| compound | symmetry | method | remark | result |
|---|---|---|---|---|
| PtMg2Sr | R3m, no. 160 | PET-MAD-S 1.6 (machine-learned potential) | - | shear modulus (Hill average) 18.98 GPa; Young's modulus (Hill average) 49.37 GPa; elastic constant C11 80.98 GPa; elastic constant C12 40.65 GPa; elastic constant C13 21.73 GPa; elastic constant C33 55.04 GPa |
| InPt2S3 | P-3m1, no. 164 | r²SCAN | doubtful: two programs disagree under PBEsol | lattice constant c 5.195 Å |